DFT results

r²SCAN run on bixbyite In₂O₃ in #206, Mn_In, In(C2) site, +2 charge state, 2 unpaired electrons (remark: sensitive to a small gap between the defect's levels) finished: Mn self-force constant along the softest principal axis = 18.6 eV/Å², Mn self-force constant in the principal direction of intermediate stiffness = 23.9 eV/Å², on-site force constant of Mn along the stiffest direction = 24.6 eV/Å²